α-cristobalite SiO2(101) with 4.9 F per nm², etch step (*O)3SiF + COF2(g) → (*O)2SiF2 + *OCOF (COF2 breaking the Si-O back bond), 1.63 nm² cell by r²SCAN+rVV10 => change Δp in the outward component of the cell's electric dipole moment from the starting surface to the final state with products adsorbed -0.16 e Å